We ran G0W0@ωB97X-D3(BJ)//ωB97X-D3(BJ) on gaseous GeMe3(OSiMe3) (name: trimethyl(trimethylsiloxy)germane) (remark: not checked against measurements) and found that its ionization energy of occupied level 13, counted from the highest, degenerate levels grouped is 22.0 eV, its ionization energy of occupied level 14, counted from the highest, degenerate levels grouped is 22.9 eV and its ionization energy of occupied level 15, counted from the highest, degenerate levels grouped is 29.2 eV.

When gaseous Ir(EtCp)(C2H4)2 (name: (ethylcyclopentadienyl)bis(ethylene)iridium) is calculated with G0W0@ωB97X-D3(BJ)//ωB97X-D3(BJ) (remark: not checked against measurements), the ionization energy of occupied level 13, counted from the highest, degenerate levels grouped is 13.7 eV, the ionization energy of occupied level 14, counted from the highest, degenerate levels grouped is 14.1 eV, the ionization energy of occupied level 15, counted from the highest, degenerate levels grouped is 14.5 eV, the ionization energy of occupied level 16, counted from the highest, degenerate levels grouped is 15.6 eV, the ionization energy of occupied level 17, counted from the highest, degenerate levels grouped is 17.0 eV and the ionization energy of occupied level 18, counted from the highest, degenerate levels grouped is 17.9 eV.